Sr2ZnWN4 (strontium zinc tungsten nitride) (space group I-4); r2SCAN meta-GGA; cell volume per atom: 15.7 Å3/atom
SrYNi2P2 (strontium yttrium nickel phosphide) (space group P63/mmc); r2SCAN meta-GGA; cell volume per atom: 18.3 Å3/atom